DFT results

DFT (PBEsol) run on FeMnTiV (#99) finished: near-Fermi-level density of states (DOS, window half-width ≈ 0.4 eV) = 0.518 states/eV per atom
rev-vdW-DF2 run on CHf2N (#166), V_{N}^{0}, 28-atom cell, from the pure elements (remark: doubtful: it includes the strain energy of another functional's geometry) finished: formation enthalpy = 3.80 eV
r2SCAN meta-GGA run on CoHfNiSi2 (100) surface (#129), 5.5 Å film finished: surface formation energy = 2.62 J/m2
PBE+D3(BJ) run on silicon dioxide (#8), V_{O}^{0} (site 13 of 14), 36-atom cell, O-rich (remark: doubtful: it includes the strain energy of another functional's geometry) finished: formation enthalpy = 5.12 eV
rVV10 run on ordered Si0.5Ge0.5 (#45) finished: near-Fermi-level density of states (DOS, window half-width ≈ 0.4 eV) = 0.146 states/eV per atom
PET-MAD-S 1.6 (machine-learned potential) run on strontium digallide (#191), Ca_{Sr}, 1 in 8 finished: substitutional energy = 0.09 eV
PBE+D3(BJ) run on ordered W0.5Mo0.5Se2 (#164), Sc_{W}, 1 in 6 finished: lattice parameter along the a axis = 3.314 angstrom, unit cell dimension c = 25.29 angstrom, mean distance between the dopant and its 6 nearest neighbours = 2.616 angstrom, atomic volume change ΔΩ/Ω0 = 1.382 %
PET-MAD-S 1.6 (machine-learned potential) run on half-Heusler HfPtGe (F-43m) (remark: without LO-TO splitting) finished: ω_max(Γ) = 190 cm^-1
r2SCAN+rVV10 run on S4SnZr (#10), two-dimensional structure, 2 layers finished: calculated Eg (direct) = 1.231 eV
MACE-MPA-0 (machine-learned potential) run on jadeite (NaAlSi2O6) (C2/c) finished: enthalpy of formation = -2.90 eV per atom; vs measured: formation enthalpy = -3030.9 kJ/mol (jadeite, 298 K)
PBE+D3(BJ) run on AuSbTe2 (11-20) surface (#160), 6.2 Å film (remark: doubtful: it includes the strain energy of another functional's geometry) finished: surface formation energy = 0.61 J/m2
vdW-DF-cx run on AlIn2P2Sb (#119), Ge_{In}, 1 in 10 (remark: doubtful: it includes the strain energy of another functional's geometry) finished: substitutional energy = 0.80 eV
HSE06@PBE run on CsAsF6 (R-3), (11-20) surface, 7.4 Å film finished: calculated Eg (direct) = 8.340 eV
r2SCAN meta-GGA run on BiSbTe4 (010) surface (#12), 6.9 Å film (remark: doubtful: it includes the strain energy of another functional's geometry) finished: surface formation energy = 0.23 J/m2
PBE+D3 run on AlAs2BInP (#20) (remark: doubtful: it includes the strain energy of another functional's geometry) finished: mixing energy relative to In2BPAs2 and Al2BPAs2 in the I-4m2 structure = 3.488 meV atom⁻¹
PW91 run on vanadium monoselenide (11-20) surface (#194), 7.3 Å film (remark: not the ground state) finished: near-Fermi-level density of states (DOS, window half-width ≈ 0.4 eV) = 1.155 states/eV per atom, spin polarisation near the Fermi level = 38.50 %, highest spin moment of any atom = 1.809 Bohr magnetons
DFT (PBEsol) run on Al2CoNi (100) surface (#4), 13.7 Å film finished: surface formation energy = 2.04 J/m2
DFT (PBEsol) run on Al4BGaN8Sc2 (#119) finished: enthalpy of formation = -1.19 eV per atom
DFT (PBEsol) run on CoIn2Ni (#123) finished: near-Fermi-level density of states (DOS, window half-width ≈ 0.2 eV) = 0.507 states/eV per atom, average Fermi velocity = 5.016 10⁵ m/s, spin polarisation near the Fermi level = -2.75 %, highest spin moment of any atom = 0.717 Bohr magnetons
PET-MAD-S 1.6 (machine-learned potential) run on Al2InGa3As6 (P31m) finished: volume per atom = 23.7 A^3/atom
DFT (PBEsol) run on AlPdZn (110) surface (#216), 8.3 Å film finished: surface formation energy = 1.19 J/m2
DFT (PBE) run on Co3PtSi4 (R3) (remark: doubtful: the average over energy may be far from the value at the Fermi level itself, and can even change the other way) finished: near-Fermi-level density of states (DOS, window half-width ≈ 0.4 eV) = 0.354 states/eV per atom
DFT-LDA run on Al3AsGa2Sb4 (#44) finished: mh* (harmonic average over directions) = 0.076 m_0
DFT (PBE) run on Al4W (#87), Mo_{W}, 1 in 5 finished: near-Fermi-level density of states (DOS, window half-width ≈ 0.4 eV) = 0.461 states/eV per atom